Computed values

[r²SCAN] La3O4Te (space group P4/mmm, tetragonal): average net Bader charge per La atom = 2.05 e, average net Bader charge per O atom = -1.34 e, average net Bader charge per Te atom = -0.80 e
[r²SCAN] Pt9ZnGa2 (space group P4/mmm, tetragonal): average net Bader charge per Pt atom = -0.31 e, average net Bader charge per Zn atom = 0.81 e, average net Bader charge per Ga atom = 1.00 e
[r²SCAN] Ba5Ag2In (space group I4/mcm, tetragonal): average net Bader charge per Ba atom = 0.96 e, average net Bader charge per Ag atom = -1.29 e, average net Bader charge per In atom = -2.14 e
[r²SCAN] YPd3Au3 (space group R-3, rhombohedral): average net Bader charge per Y atom = 1.81 e, average net Bader charge per Pd atom = -0.24 e, average net Bader charge per Au atom = -0.36 e
[r²SCAN] BaFeAl4 (space group Pmma, orthorhombic): average net Bader charge per Ba atom = 1.12 e, average net Bader charge per Fe atom = -3.61 e, average net Bader charge per Al atom = 0.62 e
[r²SCAN] Mn3CoRh2As3 (space group Amm2, orthorhombic): average net Bader charge per Mn atom = 0.94 e, average net Bader charge per Co atom = 0.06 e, average net Bader charge per Rh atom = -0.48 e, average net Bader charge per As atom = -0.64 e
[r²SCAN] Rb2MnIr3O12 (space group R-3m, rhombohedral): average net Bader charge per Rb atom = 0.91 e, average net Bader charge per Mn atom = 2.03 e, average net Bader charge per Ir atom = 2.31 e, average net Bader charge per O atom = -0.90 e
[r²SCAN] Y3Ni2Ge7 (space group Cmmm, orthorhombic): average net Bader charge per Y atom = 1.66 e, average net Bader charge per Ni atom = -0.52 e, average net Bader charge per Ge atom = -0.56 e
[r²SCAN] AuAlS2 (space group C2/c, monoclinic): average net Bader charge per Au atom = 0.19 e, average net Bader charge per Al atom = 2.36 e, average net Bader charge per S atom = -1.27 e
[r²SCAN+rVV10] SrZrSb (space group P4/nmm, tetragonal): average net Bader charge per Sr atom = 1.30 e, average net Bader charge per Zr atom = 0.62 e, average net Bader charge per Sb atom = -1.92 e
[r²SCAN] Y2Ir3ZnGa4 (space group P-4m2, tetragonal): average net Bader charge per Y atom = 1.81 e, average net Bader charge per Ir atom = -1.59 e, average net Bader charge per Zn atom = 0.15 e, average net Bader charge per Ga atom = 0.25 e
[r²SCAN] MnCo (space group R-3m, rhombohedral): average net Bader charge per Mn atom = 0.18 e, average net Bader charge per Co atom = -0.18 e